Computed values

crystal, space group, functional, bulk modulus [GPa], observed
TlCdRhCl6, "P312, trigonal", PET-OMAD-S (machine-learned potential), 22, -
ScAuZnAl, "F-43m, cubic", DFT (PBEsol), 113, -
YInS2, "R-3m, rhombohedral", DFT (PBEsol), 48, -
SrCuO6I, P312, DFT (PBEsol), 94, -
Ag2LiSbTe4, I-42m, DFT (PBEsol), 32, -
Co2Ga3, P-3m1, HSE06 hybrid DFT, 159, -
TiAs2O6Cl2, P-3, HSE06+D3(BJ), 15, -
Te, "R-3, rhombohedral", PET-OMAD-S (machine-learned potential), 23, Te (P3121): bulk modulus 23.3 GPa (298 K)
Ca2ScO3, Immm, MACE-MPA-0 (machine-learned potential), 104, -
Mo8Si3Ge, P422, HSE06 hybrid DFT, 266, -
RbLi2SbBr6, "R-3, rhombohedral", PET-MAD-S 1.6 (machine-learned potential), 14, -
CaTaIr2Al, I-4m2, HSE06 hybrid DFT, 147, -
Mg3Y2La, P4/mmm, DFT (PBEsol), 41, -
HfPt5, "Cmmm, orthorhombic", DFT (PBEsol), 260, -
V3TiRh2, P4mm, PET-OMat-S (machine-learned potential), 187, -
Sc4PN3, "Pm-3m, cubic", HISS, 172, -